Calculated properties

At the r²SCAN level, cubic Zr2FeRh (Fm-3m) shows a density of states N(E) averaged over approximately E_F ± 0.2 eV of 0.483 states/eV per atom, an average Fermi velocity of 4.813 10⁵ m/s, an electron spin polarization in an energy window around E_F of 51.51 %, a highest spin moment of any atom of 1.906 μB and a relative energy vs. the Cmmm polymorph of 15.93 meV per atom.